First-principles data

When Ni6Si7Ge (space group Pm, monoclinic) is calculated with r2SCAN, the avg. distance from Si to its 6 NNs is 2.389 Å and the avg. distance from Ge to its 6 NNs is 2.414 Å.